Relaxed structures from a DFT study of the etch step (*NH)SiF(CH3)2 + HF(g) + NH3(g) → *NH2 + NH3(g) + SiF2(CH3)2(g) (HF breaking the last Si-N back bond, with NH3 as the proton's relay) on α-cristobalite SiO2(101) with 4.9 single silanols per nm²

They can include metastable forms, forms that only their symmetry keeps from distorting, and reference structures, such as a clean host or a free molecule. Many lattices were held, and may come from another functional. Learned potentials proposed many of the starting structures, and made any amorphous part.

A slab (2 C, 2 F, 26 H, 2 N, 63 O and 33 Si atoms), relaxed in r2SCAN+rVV10 with the first 40 atoms held:
128
Lattice="12.8567 0 0 -2.0524 12.6918 0 0 0 25" pbc="T T F"
H 7.08 2.814 6
H 3.353 5.987 6
H -0.375 9.16 6
H 8.755 12.333 6
H 1.73 0.184 6.474
H 10.859 3.357 6.474
H 7.132 6.53 6.474
H 3.405 9.703 6.474
O 5.86 1.102 7.332
O 2.133 4.275 7.332
O 11.262 7.448 7.332
O 7.535 10.621 7.332
Si 6.589 2.542 7.355
Si 2.862 5.715 7.355
Si -0.866 8.888 7.355
Si 8.264 12.061 7.355
Si 2.254 0.295 7.843
O 9.267 0.518 7.774
Si 11.383 3.467 7.843
O 5.539 3.691 7.774
Si 7.656 6.64 7.843
O 1.812 6.864 7.774
Si 3.929 9.813 7.843
O 10.941 10.037 7.774
O 0 2.816 7.898
O 9.129 5.989 7.898
O 5.402 9.162 7.898
O 1.675 12.335 7.898
Si 5.232 0.017 8.345
O 2.383 1.84 8.29
Si 1.505 3.19 8.345
O 11.512 5.013 8.29
Si 10.634 6.363 8.345
O 7.785 8.186 8.29
Si 6.907 9.536 8.345
O 4.058 11.358 8.29
O 7.806 2.577 8.414
O 4.078 5.75 8.414
O 0.351 8.923 8.414
O 9.481 12.096 8.414
Si 9.102 1.724 8.848
Si 5.373 4.892 8.848
O 10.414 2.665 8.868
O 6.681 5.843 8.866
Si 1.652 8.065 8.856
O 2.954 9.022 8.865
Si 10.78 11.238 8.858
O -0.773 12.192 8.868
O 5.259 0.661 9.821
O 1.571 3.8 9.833
O 10.698 6.971 9.839
O 6.923 10.177 9.827
O 5.122 4.316 10.332
O 8.864 1.188 10.359
O 1.466 7.493 10.355
O 10.573 10.689 10.366
O 9.222 5.274 11.194
O 5.497 8.48 11.234
O 1.797 11.651 11.234
Si 4.611 0.39 11.268
O 0.093 2.156 11.267
Si 0.907 3.566 11.276
Si 10.032 6.677 11.278
Si 6.289 9.892 11.281
O 3.57 1.571 11.624
O -0.096 4.787 11.567
O 9.017 7.895 11.597
O 5.277 11.093 11.669
Si 5.655 4.498 11.849
Si 9.365 1.38 11.879
Si 1.939 7.68 11.895
Si 11.046 10.858 11.908
O 7.122 3.844 11.972
O 10.832 0.734 12.059
O 3.419 7.077 12.124
O -0.319 10.283 12.109
O 5.8 6.057 12.251
O 2.047 9.246 12.29
O 5.792 0.416 12.374
Si 12.37 1.122 12.364
O 9.48 2.915 12.383
O 2.041 3.529 12.427
Si 8.623 4.306 12.358
O 11.154 6.643 12.444
Si 4.969 7.437 12.368
O 7.467 9.885 12.386
Si 1.229 10.633 12.368
O -1.739 12.417 12.351
Si 3.388 2.698 12.782
O 4.634 3.723 12.832
Si -0.335 5.834 12.792
O 0.894 6.892 12.837
Si 8.774 9 12.754
Si 5.04 12.235 12.789
O 8.356 0.577 12.874
O 10.033 10.019 12.85
O 8.675 5.096 13.76
O 5.191 8.122 13.833
O 1.418 11.339 13.829
O 12.499 1.777 13.861
H -0.155 2.723 13.953
H 2.34 11.392 14.127
H 2.905 1.098 14.249
O 3.265 1.992 14.237
O -0.413 4.996 14.161
H 8.649 7.302 14.193
H 6.103 8.106 14.161
O 8.429 8.246 14.153
H 4.854 10.491 14.308
N 4.747 11.505 14.306
H 9.314 4.777 14.474
H 9.34 1.481 14.74
H 11.607 4.821 14.669
H 6.871 1.869 14.838
H 10.99 1.508 14.949
H 5.27 1.459 15.415
N 10.087 1.78 15.367
H 10.128 2.886 15.449
F 10.331 4.256 15.414
C 6.334 1.36 15.647
Si 4.793 12.288 15.84
H 9.943 1.309 16.255
F 6.334 12.335 16.357
H 6.524 1.916 16.571
H 2.784 11.266 16.828
H 4.217 10.281 17.141
C 3.847 11.309 17.086
H 3.933 11.75 18.082

A slab (2 C, 1 F, 22 H, 1 N, 63 O and 33 Si atoms), relaxed in r2SCAN+rVV10 with the first 40 atoms held:
122
Lattice="12.8567 0 0 -2.0524 12.6918 0 0 0 25" pbc="T T F"
H 7.08 2.814 6
H 3.353 5.987 6
H -0.375 9.16 6
H 8.755 12.333 6
H 1.73 0.184 6.474
H 10.859 3.357 6.474
H 7.132 6.53 6.474
H 3.405 9.703 6.474
O 5.86 1.102 7.332
O 2.133 4.275 7.332
O 11.262 7.448 7.332
O 7.535 10.621 7.332
Si 6.589 2.542 7.355
Si 2.862 5.715 7.355
Si -0.866 8.888 7.355
Si 8.264 12.061 7.355
Si 2.254 0.295 7.843
O 9.267 0.518 7.774
Si 11.383 3.467 7.843
O 5.539 3.691 7.774
Si 7.656 6.64 7.843
O 1.812 6.864 7.774
Si 3.929 9.813 7.843
O 10.941 10.037 7.774
O 0 2.816 7.898
O 9.129 5.989 7.898
O 5.402 9.162 7.898
O 1.675 12.335 7.898
Si 5.232 0.017 8.345
O 2.383 1.84 8.29
Si 1.505 3.19 8.345
O 11.512 5.013 8.29
Si 10.634 6.363 8.345
O 7.785 8.186 8.29
Si 6.907 9.536 8.345
O 4.058 11.358 8.29
O 7.806 2.577 8.414
O 4.078 5.75 8.414
O 0.351 8.923 8.414
O 9.481 12.096 8.414
Si 5.375 4.893 8.846
Si 1.653 8.065 8.85
Si 9.103 1.721 8.852
O 10.409 2.674 8.867
O 6.683 5.843 8.867
O 2.954 9.022 8.866
Si 10.78 11.238 8.857
O -0.773 12.193 8.866
O 5.244 0.667 9.819
O 1.538 3.82 9.829
O 10.684 6.969 9.84
O 6.924 10.186 9.824
O 5.143 4.314 10.334
O 1.479 7.467 10.341
O 8.886 1.167 10.353
O 10.588 10.672 10.36
O 5.561 8.451 11.225
Si 4.619 0.408 11.282
O 0.113 2.142 11.265
Si 0.908 3.553 11.284
O 9.283 5.292 11.304
Si 10.057 6.715 11.299
Si 6.298 9.893 11.28
O 1.794 11.676 11.26
O -0.122 4.752 11.632
O 9.025 7.909 11.625
O 3.591 1.597 11.654
O 5.242 11.046 11.682
Si 5.692 4.485 11.843
Si 9.405 1.312 11.879
Si 2.001 7.686 11.859
Si 11.092 10.848 11.893
O 10.885 0.695 12.021
O 7.157 3.815 11.964
O 3.471 7.057 12.085
O -0.285 10.231 12.08
O 2.115 9.25 12.221
O 5.856 6.039 12.254
O -1.662 12.403 12.319
O 5.82 0.431 12.361
Si 12.412 1.09 12.373
O 9.516 2.862 12.355
O 2.071 3.574 12.401
Si 8.665 4.235 12.357
O 11.223 6.736 12.423
Si 5.018 7.418 12.355
O 7.483 9.915 12.381
Si 1.256 10.613 12.364
O 8.389 0.502 12.835
Si 3.402 2.737 12.796
O 4.682 3.724 12.843
Si -0.29 5.893 12.762
O 0.961 6.914 12.831
Si 8.791 9.045 12.758
O 10.068 10.032 12.846
Si 5.041 12.215 12.792
O 8.749 4.988 13.807
O 5.204 8.096 13.826
O -0.228 1.707 13.861
O 1.42 11.229 13.856
H 12.421 2.636 14.02
H 2.335 11.369 14.144
O -0.442 5.085 14.169
H 6.114 8.14 14.156
O 8.442 8.311 14.172
O 3.267 2.107 14.281
H 8.762 7.405 14.266
H 4.803 10.501 14.334
N 4.703 11.514 14.309
H 2.479 1.581 14.456
H 8.456 4.49 14.576
H 7.429 1.804 14.942
H -0.348 5.573 14.99
H 5.658 1.718 15.051
C 6.592 1.452 15.553
Si 4.67 12.32 15.84
H 6.621 1.98 16.511
H 2.335 11.864 16.515
F 6.052 12.034 16.606
C 3.328 11.62 16.905
H 3.404 10.53 16.964
H 3.394 12.013 17.923

A slab (2 C, 2 F, 26 H, 2 N, 63 O and 33 Si atoms), relaxed in r2SCAN+rVV10 with the first 40 atoms held:
128
Lattice="12.8567 0 0 -2.0524 12.6918 0 0 0 25" pbc="T T F"
H 7.08 2.814 6
H 3.353 5.987 6
H -0.375 9.16 6
H 8.755 12.333 6
H 1.73 0.184 6.474
H 10.859 3.357 6.474
H 7.132 6.53 6.474
H 3.405 9.703 6.474
O 5.86 1.102 7.332
O 2.133 4.275 7.332
O 11.262 7.448 7.332
O 7.535 10.621 7.332
Si 6.589 2.542 7.355
Si 2.862 5.715 7.355
Si -0.866 8.888 7.355
Si 8.264 12.061 7.355
Si 2.254 0.295 7.843
O 9.267 0.518 7.774
Si 11.383 3.467 7.843
O 5.539 3.691 7.774
Si 7.656 6.64 7.843
O 1.812 6.864 7.774
Si 3.929 9.813 7.843
O 10.941 10.037 7.774
O 0 2.816 7.898
O 9.129 5.989 7.898
O 5.402 9.162 7.898
O 1.675 12.335 7.898
Si 5.232 0.017 8.345
O 2.383 1.84 8.29
Si 1.505 3.19 8.345
O 11.512 5.013 8.29
Si 10.634 6.363 8.345
O 7.785 8.186 8.29
Si 6.907 9.536 8.345
O 4.058 11.358 8.29
O 7.806 2.577 8.414
O 4.078 5.75 8.414
O 0.351 8.923 8.414
O 9.481 12.096 8.414
Si 5.368 4.889 8.848
Si 10.776 11.238 8.849
Si 9.106 1.722 8.852
O 10.41 2.675 8.867
O 6.682 5.834 8.871
Si 1.656 8.07 8.855
O 2.958 9.023 8.863
O -0.774 12.19 8.867
O 5.305 0.648 9.826
O 1.514 3.819 9.834
O 10.652 6.97 9.837
O 6.975 10.161 9.832
O 5.067 4.3 10.32
O 10.538 10.665 10.339
O 8.926 1.163 10.36
O 1.495 7.536 10.372
O 5.638 8.398 11.231
O 1.823 11.612 11.178
Si 4.657 0.335 11.264
O 0.133 2.143 11.302
Si 0.92 3.564 11.31
Si 10.065 6.717 11.315
Si 6.358 9.849 11.286
O 9.317 5.281 11.368
O 3.608 1.512 11.609
O 5.294 11.014 11.634
O -0.076 4.76 11.721
O 9.025 7.898 11.671
O 7.147 3.766 11.788
Si 5.669 4.415 11.814
Si 11.094 10.83 11.849
Si 9.401 1.318 11.896
Si 2.021 7.722 11.897
O -0.283 10.2 11.947
O 10.887 0.723 12.12
O 3.501 7.113 12.088
O 5.822 5.959 12.262
Si 1.225 10.629 12.322
O -1.64 12.39 12.268
O 5.81 0.321 12.4
Si 12.435 1.074 12.385
O 9.486 2.86 12.397
O 2.125 3.545 12.389
Si 8.586 4.225 12.357
O 11.272 6.799 12.381
Si 5.063 7.38 12.36
O 2.103 9.274 12.359
O 7.507 9.885 12.425
O 8.378 0.492 12.833
Si 3.409 2.635 12.755
O 4.711 3.596 12.834
Si -0.277 5.941 12.818
O 1.013 6.91 12.85
Si 8.83 9.033 12.812
O 10.103 10.035 12.847
Si 5.078 12.141 12.779
O 1.246 11.456 13.724
O 5.299 8.049 13.831
O -0.265 1.711 13.892
O 8.381 4.766 13.852
H 3.221 0.932 14.17
H 0.651 1.845 14.179
O 3.075 1.891 14.167
H 6.2 7.982 14.179
H 5.024 10.335 14.209
O -0.537 5.322 14.284
O 8.525 8.365 14.259
N 4.875 11.342 14.265
H 9.014 5.359 14.351
H 1.82 11.211 14.464
H 9.122 7.695 14.633
H 9.762 3.062 14.659
H 11.528 5.732 14.726
H 11.4 3.214 14.85
H 6.089 1.564 14.98
N 10.492 3.376 15.304
F 10.054 5.949 15.277
H 10.334 4.426 15.451
H 7.674 1.381 15.735
C 6.621 1.095 15.814
Si 4.396 11.946 15.788
F 2.806 11.63 15.972
H 10.442 2.855 16.173
H 6.219 1.517 16.738
H 5.06 9.963 17.066
H 6.31 11.206 17.149
C 5.229 11.04 17.164
H 4.846 11.349 18.14

A slab (2 C, 2 F, 26 H, 2 N, 63 O and 33 Si atoms), relaxed in r2SCAN+rVV10 with the first 40 atoms held:
128
Lattice="12.8567 0 0 -2.0524 12.6918 0 0 0 25" pbc="T T F"
H 7.08 2.814 6
H 3.353 5.987 6
H -0.375 9.16 6
H 8.755 12.333 6
H 1.73 0.184 6.474
H 10.859 3.357 6.474
H 7.132 6.53 6.474
H 3.405 9.703 6.474
O 5.86 1.102 7.332
O 2.133 4.275 7.332
O 11.262 7.448 7.332
O 7.535 10.621 7.332
Si 6.589 2.542 7.355
Si 2.862 5.715 7.355
Si -0.866 8.888 7.355
Si 8.264 12.061 7.355
Si 2.254 0.295 7.843
O 9.267 0.518 7.774
Si 11.383 3.467 7.843
O 5.539 3.691 7.774
Si 7.656 6.64 7.843
O 1.812 6.864 7.774
Si 3.929 9.813 7.843
O 10.941 10.037 7.774
O 0 2.816 7.898
O 9.129 5.989 7.898
O 5.402 9.162 7.898
O 1.675 12.335 7.898
Si 5.232 0.017 8.345
O 2.383 1.84 8.29
Si 1.505 3.19 8.345
O 11.512 5.013 8.29
Si 10.634 6.363 8.345
O 7.785 8.186 8.29
Si 6.907 9.536 8.345
O 4.058 11.358 8.29
O 7.806 2.577 8.414
O 4.078 5.75 8.414
O 0.351 8.923 8.414
O 9.481 12.096 8.414
Si 9.103 1.724 8.847
Si 5.373 4.892 8.847
O 10.413 2.668 8.868
O 6.681 5.842 8.866
Si 1.653 8.068 8.861
O 2.956 9.022 8.863
Si 10.774 11.236 8.851
O -0.774 12.188 8.87
O 5.278 0.636 9.834
O 1.559 3.797 9.838
O 10.699 6.974 9.837
O 6.946 10.175 9.824
O 5.12 4.313 10.33
O 10.513 10.663 10.339
O 8.879 1.181 10.357
O 1.479 7.539 10.378
O 9.219 5.281 11.185
O 5.503 8.496 11.235
O 1.787 11.646 11.243
Si 4.626 0.369 11.282
O 0.092 2.149 11.272
Si 0.908 3.557 11.289
Si 10.033 6.68 11.275
Si 6.303 9.904 11.274
O 3.599 1.57 11.613
O -0.092 4.774 11.608
O 9.014 7.894 11.599
O 5.31 11.124 11.634
Si 5.652 4.499 11.846
Si 9.375 1.381 11.878
Si 1.94 7.718 11.926
Si 11.036 10.824 11.86
O 7.121 3.848 11.967
O -0.335 10.218 11.968
O 10.837 0.726 12.081
O 5.793 6.061 12.236
O 3.424 7.123 12.153
Si 8.625 4.305 12.343
O -1.721 12.384 12.285
O 5.79 0.384 12.41
Si 12.389 1.087 12.351
O 9.492 2.922 12.358
O 2.043 3.5 12.439
O 11.156 6.646 12.439
Si 4.983 7.451 12.372
O 2.027 9.272 12.386
O 7.473 9.893 12.39
Si 1.171 10.642 12.363
Si 3.402 2.678 12.783
O 4.632 3.727 12.833
Si -0.331 5.85 12.81
O 0.899 6.903 12.845
Si 8.776 9.002 12.752
O 10.039 10.014 12.849
Si 5.063 12.225 12.795
O 8.357 0.597 12.877
O 8.691 5.091 13.751
O 5.25 8.12 13.838
O 1.182 11.446 13.774
O 12.538 1.687 13.868
H 0.038 2.576 14.002
H 6.17 8.079 14.144
H 3.08 1.001 14.203
O 3.282 1.948 14.223
O -0.402 5.086 14.221
H 8.668 7.314 14.205
O 8.426 8.252 14.156
H 5.06 10.415 14.214
N 4.885 11.418 14.28
H 9.298 4.717 14.455
H 1.729 11.172 14.524
H 11.619 4.785 14.65
H 9.369 1.289 14.721
H 11.026 1.387 14.896
H 5.655 1.499 15.044
N 10.12 1.643 15.317
H 10.146 2.789 15.362
F 10.324 4.082 15.366
C 6.283 1.107 15.85
H 7.265 1.583 15.77
Si 4.318 11.954 15.802
F 2.794 11.413 15.992
H 10.038 1.235 16.243
H 5.838 1.439 16.793
H 5.21 10.073 17.102
H 6.33 11.433 17.135
C 5.271 11.164 17.177
H 4.883 11.452 18.157
